Computed values

HSE run on Ca4Al3CoO10 in C2 (remark: doubtful: it includes the strain energy of another functional's geometry) finished: energy relative to the composition-weighted average of Ca2Al2O5 and Ca2Co2O5 in their Ima2 forms = 2.673 meV per atom